DFT results

Al3CuY3 [P-1, triclinic], neutral Cu-on-Al antisite (CuAl) (next to 3 Cu), 28-atom simulation cell by DFT-LDA → mean density of states in a window of roughly ±0.4 eV centred on E_F 0.898 states/eV per atom
Cu4RuY5, (110) thin film, thickness of about 7 Å, with substitution of the outermost Cu by Au by r2SCAN meta-GGA → calculated band gap 0.00 eV
FeCuCa2O3Se(100) surface [P4/nmm, tetragonal], 3.8 Å thick layer by DFT (PBEsol) → surface energy γ 0.73 J m-2
Mg2PdSn2 [I41/amd], (001) surface, 9.8 Å film by r2SCAN+D3(BJ)-ATM (remark: doubtful) → mean density of states in a window of roughly ±0.2 eV centred on E_F 0.409 states/eV per atom
GaZn2Ti3(100) surface [Cmmm, orthorhombic], 4.0 Å thick layer by HSE06 hybrid DFT (remark: doubtful: it includes the strain energy of another functional's geometry) → surface energy γ 1.84 J m-2
Ti2NSb(10-10) surface [P63/mmc, hexagonal], 13.9 Å thick layer by r2SCAN+SOC (remark: doubtful: it includes the strain energy of another functional's geometry) → surface energy γ 1.97 J m-2
Al4RhIr, (010) thin film, ~7 Å thick, indexed on the ordered crystal's axes, outermost Al replaced by Co by DFT (PBEsol) → E_vac − E_F 4.75 eV
In2NP [P3m1, trigonal], neutral N vacancy defect (VN) (site 3 of 3), 36-atom supercell, referenced to the pure elements by r2SCAN+D3(BJ) → ΔE_f 0.82 eV
Fe2Ir9Ni [P4/mmm], Mn substituting for Ni, 1 in 4 by DFT (PBEsol) (remark: doubtful) → mean density of states in a window of roughly ±0.4 eV centred on E_F 1.133 states/eV per atom, spin polarization P close to the Fermi level 6.22 %, maximum site-projected spin moment 2.183 Bohr magnetons
delta-tungsten mononitride, substitutional Rh impurity at the W site (RhW), 1 of 18 replaced by BLYP (remark: doubtful: it includes the strain energy of another functional's geometry) → substitution energy -0.23 eV
Mg7AgSi4 [Cm], far pair by r2SCAN+rVV10 → mean density of states in a window of roughly ±0.4 eV centred on E_F 0.246 states/eV per atom
Ni3CrTe4 [P-43m, cubic], neutral B interstitial defect (B_i), 32-atom simulation cell by BEEF-vdW → mean density of states in a window of roughly ±0.4 eV centred on E_F 0.674 states/eV per atom, spin polarization P close to the Fermi level -2.05 %, total spin magnetic moment of the cell 0.161 Bohr magnetons, maximum site-projected spin moment 1.116 Bohr magnetons
Cr6LaS8 [R-3, rhombohedral], substitutional Cl impurity at the S site (ClS) (3-fold site), 1 of 16 replaced by revTPSS → mean density of states in a window of roughly ±0.4 eV centred on E_F 0.397 states/eV per atom
Al2Ni2PtCo [P4mm, tetragonal] by PET-OMat-S (machine-learned potential) → arithmetic mean of the Voigt and Reuss shear moduli 52.11 GPa, isotropic Young's modulus in the Voigt–Reuss–Hill (VRH) scheme 142.0 GPa, single-crystal elastic constant C11 213.1 GPa, single-crystal elastic constant C12 134.3 GPa, single-crystal elastic constant C13 167.5 GPa, single-crystal elastic constant C33 180.3 GPa
GaAuSc(11-20) surface [P63/mmc, hexagonal], 4.4 Å thick layer by HSE06 hybrid DFT (remark: doubtful: it includes the strain energy of another functional's geometry) → surface energy γ 1.39 J m-2
HfBa2Te4 [P21/m, monoclinic], substitutional Sc impurity at the Hf site (ScHf), 1 of 4 replaced by r2SCAN+rVV10 (remark: doubtful) → substitution energy -0.15 eV